DFT results

diamond(100)-(2×1), with one H on each dimer atom, after replacing 11.9 H per nm² by F, reaction H(surface) + 1/2 F2(g) → F(surface) + 1/2 H2(g), 1.01 nm² supercell / RPBE//r²SCAN+rVV10 (remark: r2SCAN+rVV10 missed its lab check on metals) / mean reaction energy (from zero up to this coverage): -1.59 eV